{"compound": "Ru₄NiCu₃Al₈", "space_group": "#38", "system": "under biaxial strain of +0.5% in the (010) plane", "method": "BEEF-vdW", "mean density of states in a window of roughly ±0.4 eV centred on EF [states/eV per atom]": 0.345}
{"compound": "Rb4CuAgP2", "space_group": "C2/m", "system": "C2/m order with 33% unlike pairs", "method": "PET-OMat-S (machine-learned potential)", "formation energy per atom [eV per atom]": -0.3}
{"compound": "YGaCl₆", "space_group": "#148", "method": "GLLB-SC", "remark": "doubtful", "hole effective mass (harmonic mean over directions) [m₀]": 1.210}
{"compound": "Heusler NbCo2Al", "space_group": "Fm-3m", "method": "vdW-DF2", "cell volume per atom [Å^3/atom]": 14}
{"compound": "Hf₄ZrSnN₈", "space_group": "#38", "method": "SevenNet-l3i5 (machine-learned potential)", "cell volume per atom [Å^3/atom]": 12}
{"compound": "FeRhPd₂", "space_group": "#123", "method": "PET-OMat-S (machine-learned potential)", "bulk elastic modulus [GPa]": 145}
{"compound": "Ta₂Fe₃Co", "space_group": "#166", "system": "parallel spins", "method": "DFT (r2SCAN)", "mean density of states in a window of roughly ±0.2 eV centred on EF [states/eV per atom]": 1.015, "spin polarisation near the Fermi level [%]": 16.52, "largest atomic spin magnetic moment [Bohr magnetons]": 2.541}
{"compound": "AuGaGeSe₄", "space_group": "#82", "method": "GAM", "electron effective mass [m₀]": 0.11}
{"compound": "CrSCl", "space_group": "P3m1", "method": "r2SCAN+rVV10", "cell volume per atom [Å^3/atom]": 20}
{"compound": "Ir₂Ni", "space_group": "#164", "system": "under biaxial strain of -1.5% in the (112̄0) plane", "method": "HSE12s", "calculated E_gap [eV]": 0.0}
{"compound": "Ti₂SiMoC₄", "space_group": "#156", "method": "MACE-MPA-0 (machine-learned potential)", "cell volume per atom [Å^3/atom]": 12}
{"compound": "ordered Al₀.₅Ga₀.₅N", "space_group": "#156", "system": "under uniaxial strain of +2.4% in the [112̄0] direction", "method": "SCAN0", "calculated E_gap [eV]": 4.6}